DFT results

We ran r²SCAN + SOC on orthorhombic Ba1 Cu1 S3 Sm1 (Cmcm) and found that its intrinsic Seebeck coefficient at 900 K with DOS scattering is -754 μV/K.

We ran r²SCAN + SOC on monoclinic Au1 Cu1 S4 (P2/c) (remark: The undoped crystal's own electrons and holes change the coefficient by 10 μV/K or more up to 10¹⁸ per cm³ at 300 K, up to 10¹⁹ at 600 K and up to 10²⁰ at 900 K, and the second set's often at heavier doping and lower temperature too. Those values, of which some even have their sign reversed, hang on the gap, and on giving electrons and holes the same relaxation time. r2SCAN usually makes a gap too narrow. HSE06 gives these bands a gap of 0.71 eV) and found that its intrinsic Seebeck coefficient at room temperature with DOS scattering is -152 μV/K, its intrinsic Seebeck coefficient at 600 K with DOS scattering is -11 μV/K and its intrinsic Seebeck coefficient at 900 K with DOS scattering is 22 μV/K.

We ran r²SCAN + SOC on monoclinic K1 O3 Pd1 Pr1 (C2/m) (remark: The undoped crystal's own electrons and holes change the coefficient by 10 μV/K or more up to 10¹⁸ per cm³ at 600 K and up to 10²⁰ at 900 K, and the second set's often at heavier doping and lower temperature too. Those values, of which some even have their sign reversed, hang on the gap, and on giving electrons and holes the same relaxation time. r2SCAN usually makes a gap too narrow. In the DFT code and without spin-orbit coupling, HSE06 gives these bands a gap of 2.33 eV) and found that its intrinsic Seebeck coefficient at 600 K with DOS scattering is -716 μV/K and its intrinsic Seebeck coefficient at 900 K with DOS scattering is -503 μV/K.

We ran r²SCAN + SOC on LaTeCl (P4/nmm) (remark: The undoped crystal's own electrons and holes change the coefficient by 10 μV/K or more up to 10¹⁹ per cm³ at 900 K, and the second set's often at heavier doping and lower temperature too. Those values hang on the gap, and on giving electrons and holes the same relaxation time. r2SCAN usually makes a gap too narrow. HSE06 gives these bands a gap of 0.89 eV) and found that its intrinsic Seebeck coefficient at 600 K with DOS scattering is -461 μV/K and its intrinsic Seebeck coefficient at 900 K with DOS scattering is -348 μV/K.

We ran HSE06 + SOC on monoclinic As4 Ba2 In2 Sr1 (C2/m) and found that its intrinsic Seebeck coefficient at 600 K with DOS scattering is -427 μV/K and its intrinsic Seebeck coefficient at 900 K with DOS scattering is -289 μV/K.

We ran r²SCAN + SOC on monoclinic C4 Rh1 Sc3 (C2/m) (remark: The undoped crystal's own electrons and holes change the coefficient by 10 μV/K or more up to 10²¹ per cm³ at 300 K, up to 10²¹ at 600 K and up to 10²¹ at 900 K, and the second set's often at heavier doping and lower temperature too. Those values hang on the overlap, and on giving electrons and holes the same relaxation time. r2SCAN can close a real gap) and found that its intrinsic Seebeck coefficient at room temperature with DOS scattering is -33 μV/K, its intrinsic Seebeck coefficient at 600 K with DOS scattering is -34 μV/K and its intrinsic Seebeck coefficient at 900 K with DOS scattering is -29 μV/K.

When triclinic Ge7 Si9 (P1) is calculated with r²SCAN + SOC (remark: The undoped crystal's own electrons and holes change the coefficient by 10 μV/K or more up to 10¹⁹ per cm³ at 900 K, and the second set's often at heavier doping and lower temperature too. Those values hang on the gap, and on giving electrons and holes the same relaxation time. r2SCAN usually makes a gap too narrow. HSE06 gives these bands a gap of 1.00 eV), the intrinsic Seebeck coefficient at 600 K with DOS scattering is 264 μV/K and the intrinsic Seebeck coefficient at 900 K with DOS scattering is 171 μV/K.

When tetragonal Ag1 Al1 Sn1 Te4 (I-4) is calculated with r²SCAN + SOC (remark: The undoped crystal's own electrons and holes change the coefficient by 10 μV/K or more up to 10¹⁹ per cm³ at 900 K, and the second set's often at heavier doping and lower temperature too. Those values hang on the gap, and on giving electrons and holes the same relaxation time. r2SCAN usually makes a gap too narrow. HSE06 gives these bands a gap of 0.96 eV), the intrinsic Seebeck coefficient at room temperature with DOS scattering is 364 μV/K, the intrinsic Seebeck coefficient at 600 K with DOS scattering is -16 μV/K and the intrinsic Seebeck coefficient at 900 K with DOS scattering is -111 μV/K.

When tetragonal Ca1 S3 Sn2 (I4/mmm) is calculated with HSE06 + SOC, the intrinsic Seebeck coefficient at room temperature with DOS scattering is 600 μV/K, the intrinsic Seebeck coefficient at 600 K with DOS scattering is 256 μV/K and the intrinsic Seebeck coefficient at 900 K with DOS scattering is 152 μV/K.

When MgIn2Te4 (I-4) is calculated with HSE06 + SOC, the intrinsic Seebeck coefficient at 900 K with DOS scattering is -863 μV/K.

We ran r²SCAN + SOC on Rb2GeSe3 (C2/m) and found that its intrinsic Seebeck coefficient at 900 K with DOS scattering is -963 μV/K.

We ran r²SCAN + SOC on tetragonal Hf1 Mg1 Pt2 Sb2 (I-42d) (remark: The undoped crystal's own electrons and holes change the coefficient by 10 μV/K or more up to 10¹⁹ per cm³ at 300 K, up to 10¹⁹ at 600 K and up to 10²⁰ at 900 K, and the second set's often at heavier doping and lower temperature too. Those values hang on the gap, and on giving electrons and holes the same relaxation time. HSE06 gives these bands a gap of 0.07 eV) and found that its intrinsic Seebeck coefficient at room temperature with DOS scattering is -102 μV/K, its intrinsic Seebeck coefficient at 600 K with DOS scattering is -61 μV/K and its intrinsic Seebeck coefficient at 900 K with DOS scattering is -37 μV/K.